BCl_ads on rhodium (100) / rev-vdW-DF2 / net adsorbate charge (Bader partitioning of the electron density): 0.01 e / adsorbate-induced work function change, one adsorbate per 1.16 nm²: 0.16 eV / harmonic ν_max of the adsorbate: 757 cm^-1
Ru(dmbd)(CO)3 adsorbed on Ru(0001) precovered with 7.5 CO per nm², 1.59 nm² cell, dmbd: 2,3-dimethylbutadiene / rev-vdW-DF2 / net adsorbate charge (Bader partitioning of the electron density): -0.83 e / ΔWF on adsorption: -0.91 eV / harmonic ν_max of the adsorbate: 3139 cm^-1
Mo((CH3)3CN)2(N(CH3)2)2 adsorbed on Mo(110) precovered with 4.6 CO per nm², 1.75 nm² cell / rev-vdW-DF2 / net adsorbate charge (Bader partitioning of the electron density): -1.20 e / ΔWF on adsorption: -1.24 eV / harmonic ν_max of the adsorbate: 3080 cm^-1